First-principles data

formula	space group	case	theory	remark	result
Ta-Mo-W-Co compound Ta4MoWCo2	P4/nmm, #129	superlattice with a 2 + 2 repeat	DFT (PBE)	-	net spin moment 0.26 μ_B/atom
In2TeSe	-	sheet, two layers, parallel, Se over Te	SevenNet-l3i5+D3(BJ) (machine-learned potential)	-	bilayer binding energy 0.158 J m-2
PbGeSe2Te	-	sheet, 2L, parallel, top-layer Se over bottom-layer Te	r2SCAN+SOC	-	electronic density of states near the Fermi level (within about 0.2 eV) 0.602 states/eV per atom
Sn2SiGe	P2/m, #10	superlattice with a 1 + 1 repeat	SCAN	-	calculated band gap 0.00 eV
ScInGa2O6 (scandium indium gallium oxide)	P-3m1, #164	superlattice with a 1 + 1 repeat	MACE-MPA-0 (machine-learned potential)	-	bulk modulus B 166 GPa
hcp Au	P63/mmc	-	DFT (PBE)	doubtful	electronic density of states near the Fermi level (within about 0.4 eV) 0.302 states/eV per atom
LiLaCdSbAs	Pmmm, #47	superlattice with a 2 + 2 repeat	DFT (PBEsol)	-	calculated band gap 0.00 eV
ZnCdS2	P4/mmm	1 + 1 superlattice	DFT (PBE)	-	V/N 18.9 Å^3/atom